Simulation summary

| crystal | system | theory | minimum center–ligand bond length r(Ti–Cl) [Å] | maximum Ti–Cl distance (central atom to ligand) [Å] | central atom–ligand distance d(Ti–C) [Å] | R_Ti–N [Å] | minimum bond angle θ(C–Ti–Cl) [deg] | largest C–Ti–Cl bond angle [deg] |
|---|---|---|---|---|---|---|---|---|
| gaseous TiCl3(dmp)⁻ | doublet, anion of: trichloro(3-dimethylaminopropyl)titanium | ωB97X-D3(BJ) | 2.350 | 2.364 | 2.150 | 2.352 | 90 | 135 |